Computed values

We ran TASK on Sn_Ga point defect close to the interface of amorphous Al₂O₃ on amorphous InGa₃Zn₂O₈ (a-InGa₃Zn₂O₈ side, 0.7 Å from interface 1, site with 4 O nearest neighbors) (remark: one site in one model; a metastable level in HSE06; the glass itself may hold the carrier; the same calculation in HSE06 missed its lab check) and found that its ε(+1/0) − E_VBM, a-InGa₃Zn₂O₈ is 2.57 eV.